Simulation summary

Q: What does r2SCAN+rVV10//rev-vdW-DF2 give for the reaction H2* → 2 H* on Si-terminated TaSi2(10-12) precovered with 9.2 Cl per nm² (1.53 nm² cell) (remark: the same calculation in rev-vdW-DF2 missed its lab check on clean surfaces' barriers; the layer has a lower arrangement that the search missed; the surface itself rearranges; counts from the reactant's rearranged layer; the top may be too high, as its layer is in a higher form than the reactant's; may include a further rebuilding of the surface; the layer is metastable; getting through the layer probably has a higher barrier; the clean surface's value is doubtful; it binds differently on the clean surface)?
A: The ΔEa,app (covered − clean), with gas-phase reference states is -0.23 eV.

Task: estimate the optB88-vdW//rev-vdW-DF2 result for Al(N(CH3)2)3* → Al(N(CH3)2)2* + N(CH3)2* on Al/Ni-terminated NiAl(110) with 8.5 CO nm⁻² preadsorbed (1.64 nm² cell) (remark: the same calculation in rev-vdW-DF2 missed its lab check on clean surfaces' barriers; the surface itself rearranges; it binds differently on the clean surface).
Answer: ΔEa,app (covered − clean), with gas-phase reference states 1.82 eV